Calculated properties

* pseudomorphic Pb on Nb(100): RPBE (remark: the same calculation in r2SCAN+rVV10 missed its lab check on wetting; a layer relaxed to another structure in this method) energy change per atom on transferring metal from its unstrained bulk to monolayer 3 0.07 eV
* splitting of Mo(C2H5)F* into co-products MoF* and C2H5* on the (110) face of molybdenum: RPBE//rev-vdW-DF2 (remark: this method puts whole depositions too far uphill) reaction energy with each species adsorbed separately -0.03 eV
* gas-phase dissociative ionization e⁻ + AlH(iBu) → AlH⁺ + iBu + 2 e⁻: r²SCAN-D4//ωB97X-D3(BJ) (remark: not checked against measurements) minimum energy thermochemically required for the reaction at 0 K 9.93 eV
* B at the Σ11 (113)[1-10] symmetric tilt grain boundary in fcc Rh, solute coverage 1.19 atoms/nm²: RPBE (remark: the same calculation in r2SCAN missed its lab check) solute segregation energy from its most stable site in bulk Rh to the most favourable segregation site (negative for exothermic segregation) -0.76 eV
* ZnInGaO4 (zinc indium gallium oxide) (R3m), Mg on the In site, ordered host, defect in charge state -1: HSE06 hybrid DFT radial distance R of the 3 nearest O atoms from Mg 2.16 Å, Mg–O bond-stretching force constant (3 nearest O neighbours) 0.6 eV/Å², distance from Mg to each of its 4th through 6th closest O neighbors 2.17 Å, Mg–O stretching force constant for the 4th to 6th nearest O atoms 0.5 eV/Å²
* CaF2-type CoSi2, crystal structure from r2SCAN: PBEsol + Boltzmann transport with a constant mean free path (remark: the same calculation in r2SCAN missed its lab check) weak-field ordinary Hall coefficient at 295 K 2.21 ×10⁻¹⁰ m³/C
* amorphous Al2O3 with 7.2 OH per nm², F atom (bonded to Ti; one of 3 alike) of intact adsorbed TiF4, coverage 0.90 per nm²: HSE06 ΔSCF on r²SCAN+rVV10 geometries (remark: its lab check passed, but had no case like this; one small patch, and a learned potential made the glass; the surface is metastable, as it has a lower form; partly dissociated, with a bond stretched by over 18%; a bond of the surface opens) F 1s core-level binding energy (CLBE, from the surface's pre-adsorption vacuum level, aligned to one measured peak) 689.21 eV
* amorphous SiO2 with 4.1 OH per nm², reaction [C2H3O2]* + Hf(OiPr)4 → OiPr* + [C2H3O2]Hf(OiPr)3 (Hf(OiPr)4 = tetraisopropoxohafnium) at a full inhibitor layer of acetic acid (bound by AcOH + OH* → C2H3O2* + H2O; 3.4 per nm²), less one molecule per cell,, 1.45 nm² cell, gas at 10 Pa: transition-state theory on rev-vdW-DF2//r²SCAN+rVV10 (remark: not checked against measurements; an unconfirmed saddle; one patch of a glass that a learned potential made; the slab has a lower form; with estimated vibrations) log10 of the site-normalized net reaction rate in s⁻¹ at 150 °C, with competing channels neglected 1.3, log10 of the site-normalized net reaction rate in s⁻¹ at 250 °C, with competing channels neglected 0.1, log10 of the site-normalized net reaction rate in s⁻¹ at 350 °C, with competing channels neglected -0.8